Simulation summary

r2SCAN + spin-orbit coupling gives AgVF6 (P42/mcm) a VB spin splitting of 0.00 meV, a valence-band linear Rashba/Dresselhaus spin-splitting coefficient of 0.00 eV Å, a spin splitting of the conduction band of 0.00 meV and a conduction-band spin-splitting coefficient α of 0.00 eV Å.

r2SCAN + spin-orbit coupling gives α-PtI4 a VB spin splitting of 0.00 meV, a valence-band linear Rashba/Dresselhaus spin-splitting coefficient of 0.00 eV Å, a spin splitting of the conduction band of 0.00 meV and a conduction-band spin-splitting coefficient α of 0.00 eV Å.

r2SCAN + spin-orbit coupling gives SrGe2O5 (#64) a VB spin splitting of 0.00 meV, a valence-band linear Rashba/Dresselhaus spin-splitting coefficient of 0.00 eV Å, a spin splitting of the conduction band of 0.00 meV and a conduction-band spin-splitting coefficient α of 0.00 eV Å.

r2SCAN + spin-orbit coupling predicts that Cs2MgHF3 (#71) has a VB spin splitting of 0.00 meV, a valence-band linear Rashba/Dresselhaus spin-splitting coefficient of 0.00 eV Å, a spin splitting of the conduction band of 0.00 meV and a conduction-band spin-splitting coefficient α of 0.00 eV Å.

r2SCAN + spin-orbit coupling gives Na3LiNp2N6 (#12) a VB spin splitting of 0.00 meV, a valence-band linear Rashba/Dresselhaus spin-splitting coefficient of 0.00 eV Å, a spin splitting of the conduction band of 0.00 meV and a conduction-band spin-splitting coefficient α of 0.00 eV Å.

r2SCAN + spin-orbit coupling predicts that LaAcO2(O2) (#8) has a VB spin splitting of 11 meV and a spin splitting of the conduction band of 8 meV.

r2SCAN + spin-orbit coupling predicts that InNbTeO5(TeO3) (#29) has a VB spin splitting of 0.00 meV, a spin splitting of the conduction band of 21 meV and a conduction-band spin-splitting coefficient α of 0.31 eV Å.

r2SCAN + spin-orbit coupling gives C21H44LiN3Si2 (#1) a VB spin splitting of 0.00 meV and a spin splitting of the conduction band of 0.00 meV.

r2SCAN + spin-orbit coupling gives Sr2Pt(OH)8 (#14) a VB spin splitting of 0.00 meV, a valence-band linear Rashba/Dresselhaus spin-splitting coefficient of 0.00 eV Å, a spin splitting of the conduction band of 0.00 meV and a conduction-band spin-splitting coefficient α of 0.00 eV Å.

r2SCAN + spin-orbit coupling predicts that Cd3TeSe2 (#43) has a VB spin splitting of 0.00 meV and a spin splitting of the conduction band of 0.00 meV.

r2SCAN + spin-orbit coupling predicts that cubic K2TeCl6 (#225) has a VB spin splitting of 0.00 meV, a valence-band linear Rashba/Dresselhaus spin-splitting coefficient of 0.00 eV Å, a spin splitting of the conduction band of 0.00 meV and a conduction-band spin-splitting coefficient α of 0.00 eV Å.

r2SCAN + spin-orbit coupling gives C14H9ClN2O2 (#4) a VB spin splitting of 0.00 meV and a spin splitting of the conduction band of 0.00 meV.

r2SCAN + spin-orbit coupling gives C7H7CuINO (#19) a VB spin splitting of 0.00 meV and a spin splitting of the conduction band of 0.00 meV.

r2SCAN + spin-orbit coupling predicts that C16H30Cl4N4O2U (#2) has a VB spin splitting of 0.00 meV, a valence-band linear Rashba/Dresselhaus spin-splitting coefficient of 0.00 eV Å, a spin splitting of the conduction band of 0.00 meV and a conduction-band spin-splitting coefficient α of 0.00 eV Å.

r2SCAN + spin-orbit coupling gives Ba5Ag2F12 (#12) a VB spin splitting of 0.00 meV, a valence-band linear Rashba/Dresselhaus spin-splitting coefficient of 0.00 eV Å, a spin splitting of the conduction band of 0.00 meV and a conduction-band spin-splitting coefficient α of 0.00 eV Å.

r2SCAN + spin-orbit coupling predicts that SrLa2PtO5 (#127) has a VB spin splitting of 0.00 meV, a valence-band linear Rashba/Dresselhaus spin-splitting coefficient of 0.00 eV Å, a spin splitting of the conduction band of 0.00 meV and a conduction-band spin-splitting coefficient α of 0.00 eV Å.

r2SCAN + spin-orbit coupling gives SrTaO2N (#26) a VB spin splitting of 0.00 meV, a spin splitting of the conduction band of 64 meV and a conduction-band spin-splitting coefficient α of 0.66 eV Å.

r2SCAN + spin-orbit coupling predicts that LiN3 (#12) has a VB spin splitting of 0.00 meV, a valence-band linear Rashba/Dresselhaus spin-splitting coefficient of 0.00 eV Å, a spin splitting of the conduction band of 0.00 meV and a conduction-band spin-splitting coefficient α of 0.00 eV Å.

r2SCAN + spin-orbit coupling gives C8H14CaN4O8S2 (#2) a VB spin splitting of 0.00 meV, a valence-band linear Rashba/Dresselhaus spin-splitting coefficient of 0.00 eV Å, a spin splitting of the conduction band of 0.00 meV and a conduction-band spin-splitting coefficient α of 0.00 eV Å.

r2SCAN + spin-orbit coupling predicts that Cs3NaZn2Cl8 (#164) has a VB spin splitting of 0.00 meV, a valence-band linear Rashba/Dresselhaus spin-splitting coefficient of 0.00 eV Å, a spin splitting of the conduction band of 0.00 meV and a conduction-band spin-splitting coefficient α of 0.00 eV Å.

r2SCAN + spin-orbit coupling gives K2Ac2Hf3O10 (#139) a VB spin splitting of 0.00 meV, a valence-band linear Rashba/Dresselhaus spin-splitting coefficient of 0.00 eV Å, a spin splitting of the conduction band of 0.00 meV and a conduction-band spin-splitting coefficient α of 0.00 eV Å.

r2SCAN + spin-orbit coupling gives Li2U3O7(PO4)2 (#141) a VB spin splitting of 0.00 meV, a valence-band linear Rashba/Dresselhaus spin-splitting coefficient of 0.00 eV Å, a spin splitting of the conduction band of 0.00 meV and a conduction-band spin-splitting coefficient α of 0.00 eV Å.

r2SCAN + spin-orbit coupling gives Ca2SnS4 (#65) a VB spin splitting of 0.00 meV, a valence-band linear Rashba/Dresselhaus spin-splitting coefficient of 0.00 eV Å, a spin splitting of the conduction band of 0.00 meV and a conduction-band spin-splitting coefficient α of 0.00 eV Å.

r2SCAN + spin-orbit coupling gives C6H6AgClO4 (Cmcm) a VB spin splitting of 0.00 meV, a valence-band linear Rashba/Dresselhaus spin-splitting coefficient of 0.00 eV Å, a spin splitting of the conduction band of 0.00 meV and a conduction-band spin-splitting coefficient α of 0.00 eV Å.

r2SCAN + spin-orbit coupling predicts that BaBi(SeO3)2Cl (#36) has a VB spin splitting of 5 meV, a spin splitting of the conduction band of 15 meV and a conduction-band spin-splitting coefficient α of 0.11 eV Å.

r2SCAN + spin-orbit coupling gives SrRhCuH6 (#149) a VB spin splitting of 37 meV and a spin splitting of the conduction band of 33 meV.

r2SCAN + spin-orbit coupling gives Ga3O3N (#174) a VB spin splitting of 0.00 meV and a spin splitting of the conduction band of 0.00 meV.

r2SCAN + spin-orbit coupling gives BiGaRh2S6 (#11) a VB spin splitting of 0.00 meV, a valence-band linear Rashba/Dresselhaus spin-splitting coefficient of 0.00 eV Å, a spin splitting of the conduction band of 0.00 meV and a conduction-band spin-splitting coefficient α of 0.00 eV Å.

r2SCAN + spin-orbit coupling predicts that K2PdP2 (#63) has a VB spin splitting of 0.00 meV, a valence-band linear Rashba/Dresselhaus spin-splitting coefficient of 0.00 eV Å, a spin splitting of the conduction band of 0.00 meV and a conduction-band spin-splitting coefficient α of 0.00 eV Å.

r2SCAN + spin-orbit coupling gives Sr3Nb2O8 (R-3m) a VB spin splitting of 0.00 meV, a valence-band linear Rashba/Dresselhaus spin-splitting coefficient of 0.00 eV Å, a spin splitting of the conduction band of 0.00 meV and a conduction-band spin-splitting coefficient α of 0.00 eV Å.

r2SCAN + spin-orbit coupling gives YAg2BiSe4 (P2/m) a VB spin splitting of 0.00 meV, a valence-band linear Rashba/Dresselhaus spin-splitting coefficient of 0.00 eV Å, a spin splitting of the conduction band of 0.00 meV and a conduction-band spin-splitting coefficient α of 0.00 eV Å.

r2SCAN + spin-orbit coupling predicts that InAl3(BO3)4 (R32) has a VB spin splitting of 0.00 meV and a spin splitting of the conduction band of 0.00 meV.